First-principles data

| Crystal | Symmetry | System | Functional | Remark | Result |
|---|---|---|---|---|---|
| Ba$_2$TlBi$_2$ | Immm | - | r2SCAN | - | shear modulus 16 GPa; Young's modulus 40 GPa |
| ordered Ga$_{0.25}$Al$_{0.75}$N(210) surface | Pmn2$_1$ | - | r2SCAN | - | surface energy 2.27 J/m² |
| InSiPSe | R3m | - | r2SCAN+rVV10 | - | volume 24.5 Å³ per atom |
| KBaSr$_2$Bi$_4$O$_{12}$ | P1 | - | r2SCAN, from the optical spectrum | - | plasma energy of the free electrons 2.18 eV |
| Al$_2$Zr$_5$N$_8$ | P$\bar{3}$m1 | - | r2SCAN | - | density 5.91 g/cm³; energy above competing phases 100 meV/atom; cohesive energy 6.63 eV/atom; states at Fermi level 0.11 per eV per atom |
| CoAlB$_4$ | Cmmm | - | r2SCAN | the magnetic order is undecided | net magnetic moment 0.00 μB per atom |
| Ca6FeN5 | Pnma | (101) surface | r2SCAN | - | ionization potential 1.88 eV |
| Mg$_3$(SeO$_4$)$_2$F$_2$ | P2$_1$/c | - | HSE06 | - | calculated least direct gap 6.17 eV; density 3.39 g/cm³; energy above competing phases 1 meV/atom |
| GaGe2SbTe6 | R3 | - | r2SCAN+rVV10 | - | shear modulus 15 GPa; Young's modulus 38 GPa |
| TaNb$_6$Al(210) surface | Pm$\bar{3}$ | - | r2SCAN | - | work function 3.83 eV |
| InGa$_2$Al$_2$Sb$_5$ | C2 | - | HSEsol | - | calculated least direct gap 1.37 eV; density 5.18 g/cm³; energy above competing phases 5 meV/atom |
| pyrite-type nickel disulfide(210) surface | - | - | r2SCAN | - | surface energy 0.79 J/m² |